Calculated properties

When an O atom (of a hydroxyl; neighbours In at 2.20 Å (which has 6 O), In at 2.32 Å (6 O); H at 0.980 Å; 0.98 Å from the defect) at interstitial H (charge -1; as a hydroxyl; nearest metals In at 2.5 Å, In at 2.7 Å, In at 2.8 Å, In at 3.2 Å and In at 3.3 Å) in amorphous mixed oxide of indium, gallium and zinc in the atomic proportions 4:1:1 is calculated with r2SCAN (remark: not checked against measurements; a learned potential made the glass; metals trap two of the electrons, and in HSE06 such forms are almost never as stable as charge +1; includes a lasting rearrangement of the glass; without the cell's charged background, about 0.2 eV higher per unit of positive charge; with the core hole its sign may differ), the initial-state O 1s binding-energy shift (relative to its element's mean in the defect-free film) is -0.12 eV and the initial-state O 1s binding-energy shift (relative to the same atom without the defect) is 0.42 eV. We ran r2SCAN on an O atom (bonded to 3 Ga; 2.65 Å from the defect) (the lower in shift of 2 such) at an O vacancy holding one H (charge +1; as H on metal; the missing O was bonded to 3 Ga; nearest metals Ga at 1.9 Å, Ga at 1.9 Å, Ga at 2.2 Å, Ga at 3.2 Å and Ga at 3.4 Å) in amorphous Ga2O3 (a-Ga2O3) (remark: not checked against measurements; a learned potential made the glass; without the cell's charged background, about 0.2 eV higher per unit of positive charge; with the core hole its sign may differ) and found that its initial-state O 1s binding-energy shift (relative to its element's mean in the defect-free film) is -0.29 eV and its initial-state O 1s binding-energy shift (relative to the same atom without the defect) is 0.14 eV. When an O atom (bonded to 4 Zn; 2.88 Å from the defect) at an O vacancy (charge +2; the missing O was bonded to 1 Ga and 3 Zn; nearest metals Zn at 2.3 Å, Zn at 2.4 Å, Zn at 2.5 Å, Ga at 3.1 Å and Zn at 3.4 Å) in amorphous gallium zinc oxide with an atomic Ga:Zn ratio of 1:5 is calculated with r2SCAN (remark: not checked against measurements; a learned potential made the glass; includes a lasting rearrangement of the glass; without the cell's charged background, about 0.2 eV higher per unit of positive charge; with the core hole its sign may differ), the initial-state O 1s binding-energy shift (relative to its element's mean in the defect-free film) is -0.15 eV and the initial-state O 1s binding-energy shift (relative to the same atom without the defect) is 0.29 eV. We ran r2SCAN on an O atom (bonded to 2 Ga and 1 Zn; 3.46 Å from the defect) at an O vacancy (charge +2; the missing O was bonded to 2 Ga and 1 Zn; nearest metals Ga at 1.7 Å, Ga at 2.0 Å, Zn at 2.3 Å, Ga at 2.6 Å and Ga at 2.7 Å) in amorphous Ga-Zn oxide (Ga:Zn = 1:1) (remark: not checked against measurements; a learned potential made the glass; without the cell's charged background, about 0.2 eV higher per unit of positive charge; with the core hole its sign may differ) and found that its initial-state O 1s binding-energy shift (relative to its element's mean in the defect-free film) is 0.20 eV and its initial-state O 1s binding-energy shift (relative to the same atom without the defect) is 0.03 eV. We ran r2SCAN on an O atom (bonded to 2 In and 2 Zn; 3.54 Å from the defect) at interstitial H (charge +1; as a hydroxyl; nearest metals Zn at 2.4 Å, Ga at 2.4 Å, In at 2.4 Å, In at 2.5 Å and Zn at 2.6 Å) in amorphous mixed oxide of indium, gallium and zinc in the atomic proportions 5:1:3 (remark: not checked against measurements; a learned potential made the glass; without the cell's charged background, about 0.2 eV higher per unit of positive charge; with the core hole its sign may differ) and found that its initial-state O 1s binding-energy shift (relative to its element's mean in the defect-free film) is -0.23 eV and its initial-state O 1s binding-energy shift (relative to the same atom without the defect) is 0.30 eV. When an O atom (bonded to 3 In; 3.08 Å from the defect) at interstitial H (charge -1; as a hydroxyl; nearest metals Ga at 2.4 Å, In at 2.5 Å, In at 2.8 Å, In at 3.0 Å and In at 3.6 Å) in amorphous mixed oxide of indium, gallium and zinc in the atomic proportions 3:2:1 is calculated with r2SCAN (remark: not checked against measurements; a learned potential made the glass; it may ionize in a larger cell; metals trap two of the electrons, and in HSE06 such forms are almost never as stable as charge +1; without the cell's charged background, about 0.2 eV higher per unit of positive charge; with the core hole its sign may differ), the initial-state O 1s binding-energy shift (relative to its element's mean in the defect-free film) is 0.06 eV and the initial-state O 1s binding-energy shift (relative to the same atom without the defect) is 0.01 eV. We ran r2SCAN on an O atom (bonded to 2 In and 2 Zn; 2.67 Å from the defect) at an O vacancy holding two H (charge +2; as one H on metal and a hydroxyl; the missing O was bonded to 3 In and 1 Zn; nearest metals In at 2.0 Å, Zn at 2.3 Å, In at 2.4 Å, In at 2.8 Å and Zn at 2.8 Å) in amorphous mixed oxide of indium, gallium and zinc in the atomic proportions 2:1:3 (remark: not checked against measurements; a learned potential made the glass; without the cell's charged background, about 0.2 eV higher per unit of positive charge; with the core hole its sign may differ) and found that its initial-state O 1s binding-energy shift (relative to its element's mean in the defect-free film) is 0.50 eV and its initial-state O 1s binding-energy shift (relative to the same atom without the defect) is 0.49 eV. We ran r2SCAN on an O atom (bonded to 3 Zn; 3.63 Å from the defect) at an O vacancy (charge +2; the missing O was bonded to 2 Ga and 1 Zn; nearest metals Ga at 1.6 Å, Ga at 2.0 Å, Zn at 2.4 Å, Ga at 3.3 Å and Zn at 3.3 Å) in amorphous mixed oxide of indium, gallium and zinc in the atomic proportions 1:3:6 (remark: not checked against measurements; a learned potential made the glass; includes a lasting rearrangement of the glass; without the cell's charged background, about 0.2 eV higher per unit of positive charge; with the core hole its sign may differ) and found that its initial-state O 1s binding-energy shift (relative to its element's mean in the defect-free film) is -0.46 eV and its initial-state O 1s binding-energy shift (relative to the same atom without the defect) is 0.19 eV. When an O atom (bonded to 2 Ga and 1 Zn; 3.98 Å from the defect) at an O vacancy holding two H (charge 0; as two H on metals; the missing O was bonded to 2 Ga and 1 Zn; nearest metals Ga at 1.7 Å, Zn at 1.8 Å, Ga at 2.1 Å, Ga at 3.0 Å and Ga at 3.3 Å) in amorphous gallium zinc oxide with an atomic Ga:Zn ratio of 2:1 is calculated with r2SCAN (remark: not checked against measurements; a learned potential made the glass; with the core hole its sign may differ), the initial-state O 1s binding-energy shift (relative to its element's mean in the defect-free film) is -0.37 eV and the initial-state O 1s binding-energy shift (relative to the same atom without the defect) is -0.03 eV. When an O atom (bonded to 1 Ga and 3 Zn; to 1 Ga and 2 Zn without the defect; 2.87 Å from the defect) at interstitial H (charge +1; as a hydroxyl; nearest metals In at 2.5 Å, Zn at 2.5 Å, Zn at 2.5 Å, Ga at 2.8 Å and Zn at 3.1 Å) in amorphous InGaZnO4 (a-InGaZnO4) is calculated with r2SCAN (remark: not checked against measurements; a learned potential made the glass; without the cell's charged background, about 0.2 eV higher per unit of positive charge; with the core hole its sign may differ), the initial-state O 1s binding-energy shift (relative to its element's mean in the defect-free film) is 0.61 eV and the initial-state O 1s binding-energy shift (relative to the same atom without the defect) is 0.24 eV. When an O atom (bonded to 1 In and 2 Zn; 3.01 Å from the defect) at an O vacancy (charge 0; the missing O was bonded to 1 In, 1 Ga and 2 Zn; nearest metals Ga at 1.6 Å, Zn at 1.7 Å, In at 2.1 Å, Zn at 2.6 Å and Ga at 3.3 Å) in amorphous mixed oxide of indium, gallium and zinc in the atomic proportions 1:1:4 is calculated with r2SCAN (remark: not checked against measurements; a learned potential made the glass; with the core hole its sign may differ), the initial-state O 1s binding-energy shift (relative to its element's mean in the defect-free film) is -0.06 eV and the initial-state O 1s binding-energy shift (relative to the same atom without the defect) is 0.07 eV. When an O atom (bonded to 1 In, 2 Ga and 1 Zn; to 1 In, 1 Ga and 1 Zn without the defect; 3.15 Å from the defect) at interstitial H (charge -1; as H on metal; nearest metals Zn at 1.6 Å, Ga at 1.8 Å, In at 3.1 Å, In at 3.3 Å and In at 3.3 Å) in amorphous In-Ga-Zn oxide (In:Ga:Zn = 3:1:1) is calculated with r2SCAN (remark: not checked against measurements; a learned potential made the glass; usually not the lowest form at this charge; without the cell's charged background, about 0.2 eV higher per unit of positive charge; with the core hole its sign may differ), the initial-state O 1s binding-energy shift (relative to its element's mean in the defect-free film) is -0.10 eV and the initial-state O 1s binding-energy shift (relative to the same atom without the defect) is 0.42 eV. When an O atom (bonded to 4 Zn; 2.87 Å from the defect) at interstitial H (charge -1; as a hydroxyl; nearest metals Zn at 2.5 Å, Zn at 2.6 Å, Ga at 2.7 Å, Zn at 2.7 Å and Ga at 2.7 Å) in amorphous Ga-Zn oxide (Ga:Zn = 1:2) is calculated with r2SCAN (remark: not checked against measurements; a learned potential made the glass; metals trap two of the electrons, and in HSE06 such forms are almost never as stable as charge +1; includes a lasting rearrangement of the glass; without the cell's charged background, about 0.2 eV higher per unit of positive charge; with the core hole its sign may differ), the initial-state O 1s binding-energy shift (relative to its element's mean in the defect-free film) is -0.03 eV and the initial-state O 1s binding-energy shift (relative to the same atom without the defect) is 0.29 eV. We ran r2SCAN on an O atom (bonded to 1 In and 2 Ga; 3.04 Å from the defect) at an O vacancy (charge 0; the missing O was bonded to 1 In and 2 Ga; nearest metals Ga at 1.4 Å, In at 1.7 Å, Ga at 2.6 Å, Ga at 3.5 Å and Ga at 3.5 Å) in amorphous In-Ga oxide (In:Ga = 1:5) (remark: not checked against measurements; a learned potential made the glass; includes a lasting rearrangement of the glass; with the core hole its sign may differ) and found that its initial-state O 1s binding-energy shift (relative to its element's mean in the defect-free film) is -0.34 eV and its initial-state O 1s binding-energy shift (relative to the same atom without the defect) is -0.25 eV. We ran r2SCAN on an O atom (bonded to 3 In and 1 Zn; 2.62 Å from the defect) at an O vacancy holding two H (charge +2; as one H on metal and a hydroxyl; the missing O was bonded to 4 In; nearest metals In at 1.9 Å, In at 2.0 Å, In at 2.4 Å, In at 2.6 Å and In at 3.3 Å) in amorphous In-Zn oxide (In:Zn = 2:1) (remark: not checked against measurements; a learned potential made the glass; includes a lasting rearrangement of the glass; without the cell's charged background, about 0.2 eV higher per unit of positive charge; with the core hole its sign may differ) and found that its initial-state O 1s binding-energy shift (relative to its element's mean in the defect-free film) is -0.53 eV and its initial-state O 1s binding-energy shift (relative to the same atom without the defect) is 0.09 eV. When an O atom (bonded to 2 In and 2 Ga; 3.45 Å from the defect) at interstitial H (charge -1; as a hydroxyl; nearest metals In at 2.5 Å, Ga at 2.7 Å, In at 2.8 Å, In at 2.8 Å and In at 3.1 Å) in amorphous indium gallium oxide with an atomic In:Ga ratio of 3:1 is calculated with r2SCAN (remark: not checked against measurements; a learned potential made the glass; metals trap two of the electrons, and in HSE06 such forms are almost never as stable as charge +1; without the cell's charged background, about 0.2 eV higher per unit of positive charge; with the core hole its sign may differ), the initial-state O 1s binding-energy shift (relative to its element's mean in the defect-free film) is 0.12 eV and the initial-state O 1s binding-energy shift (relative to the same atom without the defect) is -0.03 eV.